Simulation summary

## CH3OH(ads) → CH3O(ads) + H(ads) on Ru(0001) at a CH3 precoverage of 5.9 nm⁻², 1.02 nm² of surface per periodic cell
rev-vdW-DF2 results
O-H distance in the transition state (breaking bond): 1.41 Å
magnitude of the transition state's imaginary frequency (rigid slab): 972 cm-1
net Bader charge on the adsorbate in the transition state: -0.38 e
zero-point correction to the forward barrier: -0.23 eV

## the reaction H2O* → OH* + H* on Ir(111) precovered with 1.9 (Cp) per nm², 1.61 nm² cell
rev-vdW-DF2 results
remark: the layer has a lower arrangement that the search missed; counts from the reactant's rearranged layer; the top may be too high, as its layer is in a higher form than the reactant's
O-H distance in the transition state (breaking bond): 1.43 Å
magnitude of the transition state's imaginary frequency (rigid slab): 1041 cm-1
net Bader charge on the adsorbate in the transition state: -0.24 e
zero-point correction to the forward barrier: -0.16 eV